- H3SI (R3m): r2SCAN shifted to the HSE06 gap + SOC direct-transition absorption onset at α = 1 × 10⁴ cm⁻¹ 4.63 eV, calculated absorption onset relative to the band gap 0.18 eV, direct-transition absorption onset at α = 10 × 10⁴ cm⁻¹ 4.75 eV, direct optical absorption coefficient α at λ = 589 nm 0.00 per μm, ideal PCE at 0.5 μm absorber thickness (direct transitions only) 0.0 %
- CaCO3 (P321, no. 150): r2SCAN shifted to the HSE06 gap direct-transition absorption onset at α = 1 × 10⁴ cm⁻¹ 7.56 eV, calculated absorption onset relative to the band gap 0.52 eV, direct-transition absorption onset at α = 10 × 10⁴ cm⁻¹ 7.67 eV, direct optical absorption coefficient α at λ = 589 nm 0.00 per μm, ideal PCE at 0.5 μm absorber thickness (direct transitions only) 0.0 %